{"formula": "monoclinic Cu3Ag6In2", "sg": "C2/m, no. 12", "xc": "AM05", "remark": "doubtful: it includes the strain energy of another functional's geometry", "formation energy [eV/atom]": 0.1}